Simulation summary

| compound | system | method | remark | Rice–Wang change in the work of separation per antisite atom on the TiN fracture surface (negative if embrittling) [eV] |
|---|---|---|---|---|
| Si substituting for Co at the coincidence interface of B20 CoSi(001) with Ti-terminated TiN(111) | one antisite atom per 1.15 nm², matched at 6:15 surface cells, rotated by 0°, TiN strained by 1.5% and -2.4% | PBEsol | the same calculation in r2SCAN missed its lab check; an idealized interface, with no sites tried inside the TiN; the interface was relaxed in a higher electronic state; the conductor would break within itself first | -0.57 |